Calculated properties

1. AlN, Au_Al center, net magnetization 1 μB (q = -1), 0 μB (q = -2): DD-r²SCAN (remark: such values missed their lab check) emission FWHM at 0 K for electron capture in charge state -1 0.44 eV
2. HfO4Zr [Pc, #7], Rh_Hf center, net magnetization 1 μB (q = 0), 0 μB (q = -1): DD-r²SCAN (remark: such values missed their lab check) emission FWHM at 0 K for electron capture in charge state 0 0.54 eV
3. zinc-blende GaAs [F-43m], Sn on Ga's site next to a vacancy of As, net spin 0 μB at charge +2 and 1 μB at charge +1: HSE (remark: one charge is never the lowest (negative U); such values missed their lab check) free-to-bound emission linewidth at 0 K (hole capture in charge state +1) 0.13 eV
4. diamond (C), Sn_C-V_C associate, net magnetization 2 μB (q = 0), 1 μB (q = -1): HISS (remark: such values missed their lab check) emission FWHM at 0 K for electron capture in charge state 0 0.16 eV, free-to-bound emission linewidth at 0 K (hole capture in charge state -1) 0.16 eV